DFT results

With DFT (PBEsol), we obtain for GeSn2O3 (P2_1/m) a mass density of 6.120 g/cm^3, a nearest-neighbor distance averaged over all atoms of 2.088 angstrom, a lattice constant a of 5.910 angstrom, a b of 3.912 angstrom, a c-axis lattice parameter of 8.427 angstrom and a conventional-cell β of 94.17 deg.
Calculations on an ultrathin sheet of VZrTiS6 with DFT (PBE) yield a net magnetic moment μ of 0.11 μB/atom.
With r2SCAN meta-GGA, we obtain for RuNiGe2 (Pmn2_1) (pressure: 15 GPa) a volume of 13.1 Å^3/atom.
With r2SCAN0, we obtain for VCl2 (vanadium(II) chloride) (C2/m) a calculated E_gap of 5.75 eV.
With MACE-MPA-0+D3(BJ) (machine-learned potential), we obtain for GaAl3N4 (Pm) (+2% biaxial strain in the (010) plane) an energy difference ΔE with respect to the unstrained lattice of 9.657 meV/atom and a mean in-plane normal stress in the tension-positive convention of 7.268 GPa.
Calculations on beta-silicon nitride ((0001)-plane biaxial strain: +1.2%) with MACE-MPA-0+D3(BJ) (machine-learned potential) yield an energy difference ΔE with respect to the unstrained lattice of 5.066 meV/atom and a mean in-plane normal stress in the tension-positive convention of 6.404 GPa.
Calculations on Li4CuCoO4 (P2/m) ((001)-plane biaxial strain: -0.5%) with MACE-MPA-0 (machine-learned potential) yield a volume of 9.7 Å^3/atom.
With DFT (PBEsol), we obtain for LiMnVF6 (P4_2nm) ((110)-plane biaxial strain: -2.25%) a DOS within ~0.4 eV of EF of 0.447 states/eV per atom, a spin polarization P close to the Fermi level of 100 %, a maximum spin magnetic moment on a single atom of 3.998 Bohr magnetons, an energy difference ΔE with respect to the unstrained lattice of 6.425 meV/atom and a mean in-plane normal stress in the tension-positive convention of -4.188 GPa.
Calculations on beta-sodium disulfide (P6_3/mmc) (+1% uniaxial deformation along [0001], cell otherwise fixed) with DFT (PBE) (remark: doubtful) yield a mean high-frequency relative permittivity of 4.038 and a static refractive index n(0) averaged over directions of 2.009.
With DFT (PBEsol), we obtain for NbW3S7Se (Pm) (+1% uniaxial strain parallel to [100]) a DOS within ~0.4 eV of EF of 0.230 states/eV per atom.
With r2SCAN meta-GGA, we obtain for B20 RhSi (P213) (remark: without LO-TO splitting) an ω_max(Γ) of 359 cm^-1.
With SevenNet-l3i5 (machine-learned potential), we obtain for FeCoNi (P3m1) a volume of 10.9 Å^3/atom.
With DFT (PBE), we obtain for Gd2EuO3 (Imm2) (+4.5% uniaxial strain parallel to [100]) a net magnetic moment μ of 0.00 μB/atom.
With CHGNet 0.3.0 (machine-learned potential), we obtain for Fe2Se3O9 (P6_3/m) (-1.5% uniaxial strain parallel to [0001]) (remark: not the ground state) an energy difference ΔE with respect to the unstrained lattice of 0.639 meV/atom and a uniaxial stress (tension positive) of -0.778 GPa.
Calculations on Ge2Sn3SiN8 (Pm) ((100)-plane biaxial strain: -1.5%) with r2SCAN meta-GGA yield a lattice constant a of 8.423 angstrom, a b of 3.168 angstrom, a c-axis lattice parameter of 8.309 angstrom, a mass density of 5.492 g/cm^3, a nearest-neighbor distance averaged over all atoms of 1.855 angstrom and a min. N–1NN distance of 1.728 angstrom.
With PBE0, we obtain for Cs2RbBiF6 (Fm-3m) a calculated minimum direct band gap of 7.056 eV.